Calculated properties

Crystal; Symmetry; Functional; Small-sphere absorption in water over the 400–700 nm range [μm²/μm³]; Small-sphere absorption in water over the 700–1350 nm range [μm²/μm³]
Zr2Ni; C2/m; DFT (r2SCAN); 14; 4.1
Hf2BTe; R-3m; DFT (r2SCAN); 13; 8.0